Calculated properties

Ni8Zn5HgGe2 [Cmmm] | r2SCAN meta-GGA (remark: doubtful: the cell and its end members may not have kept one structure) | mixing enthalpy with respect to I4/mmm Ni₄Zn₃Ge and I4/mmm Ni₄Hg₃Ge: 37.43 meV/atom